First-principles data

We ran r2SCAN on the (112̄0) surface of rhombohedral AgMnSe₂ [R3m] (t_film = 3.7 Å) (remark: not the ground state) and found that its density of states within about 0.2 eV of the Fermi energy is 0.398 states/eV per atom, its spin polarization near the Fermi level is 100 % and its largest atomic spin magnetic moment is 3.957 μ_B. When cubic TiCo₂Ge [Fm3̄m] is calculated with r2SCAN, the density of states within about 0.2 eV of the Fermi energy is 0.206 states/eV per atom, the Fermi velocity averaged over the Fermi surface is 4.288 10⁵ m/s, the spin polarization near the Fermi level is 99.91 % and the largest atomic spin magnetic moment is 1.187 μ_B.